First-principles data

Task: estimate the r2SCAN result for trigonal PtAs (#164).
Answer: total magnetic moment per atom 0.00 μ_B/atom

Task: estimate the r2SCAN result for monoclinic Bi2Si2O7 (#12).
Answer: high-frequency relative permittivity 3.97, lowest zone-center optical phonon frequency 59 1/cm and maximum zone-center phonon frequency with LO-TO splitting 1107 1/cm